{"formula": "Si", "case": "technetium interstitial (Tc(i)), charge 0, spin 1/2, about D2d symmetry, nucleus: Si with 4 Si at 2.35 to 2.36 Å, 8.17 Å from the atom with the most spin, mean of 8 alike", "xc": "PBEsol on HSE06 geometries", "remark": "not a gapped ground state in this method; sensitive to the k-mesh; the isotropic part lacks core polarization", "isotropic HFCC of ²⁹Si [MHz]": -4.25, "anisotropic HF interaction constant b for ²⁹Si (defined by A∥ = a + 2b) [MHz]": -0.28}